Calculations on HNMe2 adsorbed on bare α-quartz SiO2(0001), closed by siloxane bridges (intact molecule, surface coverage 0.70 nm^-2) with r²SCAN+rVV10 (remark: not checked against measurements) yield a binding energy to the surface (negative if bound) of -0.31 eV.